Compound, Symmetry, Functional, Result
ZnCdAlGa3O8, P-1, MACE-MPA-0 (machine-learned potential), shear modulus (Hill average) 71.22 GPa; Young's modulus (Hill average) 187.7 GPa; highest zone-centre vibration of the computed cell 655.7 cm⁻¹; energy of mixing from ZnCdGa4O8 and ZnCdAl4O8 in the C2/m structure -4.793 meV/atom; Poisson's ratio (Hill average) 0.318; longitudinal speed of sound in a polycrystal 6.779 km/s
MgS2Se2Te2Zn5, #5, MACE-MPA-0 (machine-learned potential), shear modulus (Hill average) 21.00 GPa; Young's modulus (Hill average) 55.27 GPa; highest zone-centre vibration of the computed cell 289.8 cm⁻¹; energy of mixing from Mg3SSeTe and Zn3SSeTe in the Imm2 structure -8.008 meV/atom; Poisson's ratio (Hill average) 0.316; longitudinal speed of sound in a polycrystal 4.128 km/s
Ge2O8SiSn, #44, PET-MAD-S 1.6 (machine-learned potential), shear modulus (Hill average) 134.9 GPa; Young's modulus (Hill average) 341.1 GPa; Poisson's ratio (Hill average) 0.264; longitudinal speed of sound in a polycrystal 8.344 km/s; transverse speed of sound in a polycrystal 4.726 km/s; elastic Debye temperature 735.6 K
La3O4Br, P4/mmm, MACE-MPA-0 (machine-learned potential), shear modulus (Hill average) 14.60 GPa; Young's modulus (Hill average) 40.08 GPa; elastic constant C11 138.1 GPa; elastic constant C12 47.63 GPa; elastic constant C13 14.91 GPa; elastic constant C33 73.80 GPa
As2BaBe2, #139, MACE-MPA-0 (machine-learned potential), shear modulus (Hill average) 32.69 GPa; Young's modulus (Hill average) 84.96 GPa; elastic constant C11 135.0 GPa; elastic constant C12 25.30 GPa; elastic constant C13 52.91 GPa; elastic constant C33 103.9 GPa
half-Heusler TiPtGe, F-43m, DFT-PBEsol, shear modulus (Hill average) 64.53 GPa; Young's modulus (Hill average) 171.7 GPa; elastic constant C11 224.7 GPa; elastic constant C12 140.1 GPa; elastic constant C44 85.61 GPa; Poisson's ratio (Hill average) 0.330
Cd5Hg3Se4Te4, #160, MACE-MPA-0 (machine-learned potential), shear modulus (Hill average) 12.94 GPa; Young's modulus (Hill average) 34.66 GPa; elastic constant C11 58.75 GPa; elastic constant C12 27.96 GPa; elastic constant C13 22.52 GPa; elastic constant C33 60.26 GPa
Pd2Pt, #139, PET-OMAD-S (machine-learned potential), shear modulus (Hill average) 48.24 GPa; Young's modulus (Hill average) 135.1 GPa; elastic constant C11 320.0 GPa; elastic constant C12 154.8 GPa; elastic constant C13 204.0 GPa; elastic constant C33 259.1 GPa